PBEsol run on NiAs-type MgTe (space group P63/mmc), +2% biaxial strain in the (10-10) plane, other dimensions held (remark: doubtful) finished: hole mass (harmonic mean over directions) = 0.301 m_e
PBEsol run on Pb3Zr2O7 (space group I4/mmm) finished: hole mass (harmonic mean over directions) = 0.551 m_e
LDA run on PbCaZr2O6 (space group P4/mmm) (remark: doubtful) finished: hole mass (harmonic mean over directions) = 1.474 m_e
PBE run on GeSi3O8 (space group P2/m), +2% biaxial strain in the (001) plane finished: hole mass (harmonic mean over directions) = 1.329 m_e, energy relative to the unstrained cell = 10.14 meV/atom, mean in-plane stress, positive in tension = 9.861 GPa
PBE run on ordered Sn0.25Ge0.75O2 (space group Cmmm), -4.5% uniaxial deformation along [001], cell otherwise fixed finished: hole mass (harmonic mean over directions) = 1.395 m_e, energy relative to the unstrained cell = 34.50 meV/atom, uniaxial stress, positive in tension = -24.22 GPa
PBEsol run on Sc2GaN3 (space group P-3m1) finished: hole mass (harmonic mean over directions) = 0.683 m_e
PBE run on Na2HgO2 (space group I4/mmm) (remark: doubtful) finished: hole mass (harmonic mean over directions) = 1.947 m_e
PBEsol run on barium yttrium tantalate (space group P4/mmm) (remark: doubtful) finished: hole mass (harmonic mean over directions) = 0.704 m_e